compound & space group & system & functional & remark & result \\
\hline
CaAg2GeS4 & I222 & +1.5% uniaxial strain along [100] & HSE06 hybrid DFT & without LO-TO splitting & highest zone-center phonon frequency 393 cm⁻¹ \\
cadmium aluminum sulfide & I$\bar{4}$, #82 & on the lattice of CdAl2Se4 & DFT (PBEsol) & - & lowest optical phonon at the zone centre (negative if imaginary) 85.20 cm⁻¹; mean electronic relative permittivity 4.948; long-wavelength refractive index (mean over directions) 2.224; birefringence (extraordinary less ordinary index) -0.021 \\
PbCdTe2 & P3m1 & - & rVV10 & - & mean electron effective mass 0.31 electron masses \\
AgMgBi & C2/m, #12 & - & MACE-MPA-0 (machine-learned potential) & - & formation energy -0.07 eV per atom \\
SrMgPO$_{4}$F & C2/c, #15 & on the lattice of CaMgPO4F & r2SCAN meta-GGA & without LO-TO splitting & highest zone-center phonon frequency 1094 cm⁻¹ \\
PtCuAg2 & P4mm & - & r2SCAN meta-GGA & - & resistivity from phonons at 300 K (in the basal plane) 3.475 μΩ cm; resistivity from phonons at 300 K (along c) 3.965 μΩ cm; electron-phonon coupling constant λ 0.167; electrons' mean free path at 300 K 28.99 nm \\
Ti$_{5}$MoSb$_{2}$ & P$\bar{4}$m2, #115 & - & DFT (PBEsol) & doubtful & resistivity from phonons at 300 K (in the basal plane) 109.7 μΩ cm; resistivity from phonons at 300 K (along c) 153.4 μΩ cm; electron-phonon coupling constant λ 1.213; electrons' mean free path at 300 K 0.951 nm \\
Al$_{5}$P$_{3}$BiSb & R3m, #160 & +3.6% shear strain between [1-100] and [0001] & r2SCAN meta-GGA & without LO-TO splitting & highest zone-center phonon frequency 442 cm⁻¹ \\
Sr2Ru4Ge2AsP & Amm2 & +2% biaxial strain in the (100) plane, other dimensions held & HSEsol+SOC & - & calculated band gap 0.00 eV \\
InSnSb & P3m1 & -1.5% uniaxial strain along [0001] & SevenNet-0 (machine-learned potential) & - & lowest optical phonon at the zone centre (negative if imaginary) 64.47 cm⁻¹ \\
ScAgZn$_{2}$ & Fm$\bar{3}$m, #225 & - & r2SCAN meta-GGA & - & volume 16.4 Å³ per atom \\
AlZr$_{3}$ & P$\bar{6}$m2, #187 & - & MS-PBEl & - & density of states within about 0.2 eV of the Fermi level 1.072 states/eV per atom; mean Fermi velocity 2.936 10⁵ m/s \\